Calculated properties

| formula | case | functional | remark | initial-state O 1s binding-energy shift (relative to its element's mean in the defect-free film) [eV] | initial-state O 1s binding-energy shift (relative to the same atom without the defect) [eV] |
|---|---|---|---|---|---|
| non-crystalline In-Ga oxide of metal composition In:Ga = 1:5 | O atom (bonded to 3 Ga; 2.91 Å from the defect) at an O vacancy holding one H (charge -1; as H on metal; the missing O was bonded to 1 In and 2 Ga; nearest metals Ga at 1.3 Å, Ga at 1.8 Å, In at 2.4 Å, Ga at 3.1 Å and Ga at 3.6 Å) | r2SCAN | not checked against measurements; a learned potential made the glass; the structure isn't a minimum in HSE06; it may ionize in a larger cell; metals trap two of the electrons, and in HSE06 such forms are almost never as stable as charge +1; without the cell's charged background, about 0.2 eV higher per unit of positive charge; with the core hole its sign may differ | -0.14 | -0.42 |
| non-crystalline Ga-Zn oxide of metal composition Ga:Zn = 2:1 | O atom (bonded to 2 Ga and 1 Zn; 3.68 Å from the defect) at interstitial H (charge +1; as a hydroxyl; nearest metals Ga at 2.5 Å, Zn at 2.6 Å, Ga at 3.2 Å, Zn at 3.3 Å and Ga at 3.3 Å) | r2SCAN | not checked against measurements; a learned potential made the glass; includes a lasting rearrangement of the glass; without the cell's charged background, about 0.2 eV higher per unit of positive charge; with the core hole its sign may differ | 0.60 | 0.02 |
| amorphous InGaZnO4 | O atom (bonded to 3 In, 1 Ga and 1 Zn; 3.91 Å from the defect) at an O vacancy (charge +2; the missing O was bonded to 2 Ga and 1 Zn; nearest metals Zn at 2.1 Å, Ga at 2.4 Å, Zn at 2.9 Å, Ga at 2.9 Å and In at 3.1 Å) | r2SCAN | not checked against measurements; a learned potential made the glass; without the cell's charged background, about 0.2 eV higher per unit of positive charge; with the core hole its sign may differ | 0.30 | 0.21 |